With r2SCAN+U, we obtain for BaSr2CoF8 [P2/m] a mean spins with what they induce (Co) of 3 μB.
With r2SCAN shifted to the HSE06 gap with spin–orbit coupling, we obtain for Ba2InPaO6 [Fm-3m] an onset of direct absorption at 10 per μm of 6.34 eV, a direct absorption at 589 nm of 0.00 per μm and an efficiency of an ideal solar cell 0.5 μm thick by direct absorption of 0.0 %.
Calculations on BaMn2AmO5 [P4/mmm] with r2SCAN+U yield a nearest neighbours (Mn–O) of 2.02 Å, a nearest neighbours (Am–O) of 2.47 Å and a nearest neighbours (Ba–O) of 2.81 Å.
With r2SCAN, we obtain for MnPaSeS2 [P21/m] a mean electron effective mass of 14.00 electron masses.
Calculations on C7H7NO5 [P21/c] with r2SCAN+rVV10 yield a mean electron effective mass of 3.60 electron masses.
Calculations on Ti6MnFe5 [Cmmm] with r2SCAN yield a nearest neighbours (Ti–Fe) of 2.54 Å and a nearest neighbours (Ti–Mn) of 2.54 Å.
With HSE06, we obtain for Ba6Y2Fe4O15 [P2/c] a sizes of the largest moments within atomic spheres (Fe) of 3.78 μB and a sizes of the largest moments within atomic spheres (O) of 0.20 μB.
With r2SCAN, we obtain for ScAuGe [P-62m] a nearest neighbours (Au–Ge) of 2.57 Å and a nearest neighbours (Sc–Ge) of 2.84 Å.
Calculations on BaCrSe2F [P21/m] with r2SCAN yield a bulk modulus of 55 GPa.
Calculations on SrPtZnSi2 [I-4m2] with r2SCAN yield an elastic constant (C11) of 173 GPa, an elastic constant (C12) of 47.7 GPa, an elastic constant (C13) of 73.5 GPa, an elastic constant (C33) of 179 GPa, an elastic constant (C44) of 67.3 GPa and an elastic constant (C66) of 39.6 GPa.
Calculations on Mg2ZnTeO6 [R3] with HSE06 yield a calculated least direct gap of 4.31 eV, a calculated band gap with spin-orbit coupling of 4.17 eV and a calculated least direct gap with spin-orbit coupling of 4.31 eV.
With r2SCAN, we obtain for WPd2Cu [P4/mmm] a nearest neighbours (Pd–Cu) of 2.65 Å and a nearest neighbours (W–Pd) of 2.75 Å.